We ran r2SCAN on Y2W2O9 (Pbcn) and found that its dNN(W–O) is 1.75 Å and its dNN(Y–O) is 2.19 Å.
When the lanthanum cobalt arsenide La₂Co₁₂As₇ (P-6, no. 174) is calculated with r2SCAN, the dNN(Co–As) is 2.23 Å and the dNN(La–As) is 3.03 Å.